With r²SCAN, we obtain for the (310) surface of YSc2Au6 (Immm) a workfunction of 4.04 eV.

With r²SCAN, we obtain for the (001) Mn5SiB2 surface (#140) a workfunction of 4.60 eV.

Calculations on the (11-26) TiTaRe2 surface (#166) with r²SCAN yield a workfunction of 3.97 eV.

With r²SCAN, we obtain for the (321) Mg5Ga3 surface (#140) a workfunction of 3.88 eV.

With r2SCAN+rVV10, we obtain for the (110) Zr2Co2SnTe surface (#122) (spin polarisation off) a workfunction of 3.94 eV.

With r²SCAN, we obtain for the (112) Mg6Ga2N surface (#123) a workfunction of 3.89 eV.

Calculations on the (111) Ta2MoFe surface (#225) with r²SCAN yield a workfunction of 3.92 eV.

Calculations on the (111) CoNiBe2 surface (#123) (spin polarisation off) with r²SCAN yield a workfunction of 5.06 eV.

With r²SCAN, we obtain for the (100) MgZrRhGa surface (#216) a workfunction of 3.51 eV.

Calculations on the (010) surface of Sc4SiTe3 (P2/c) with r²SCAN yield a workfunction of 3.49 eV.

Calculations on the (102) surface of dichromium carbide (Cr2C) (#60) with r²SCAN yield a workfunction of 4.72 eV.

With r²SCAN, we obtain for the (0001) surface of Sr2CaTi3Pd6Sb6 (P-3m1) a workfunction of 2.10 eV.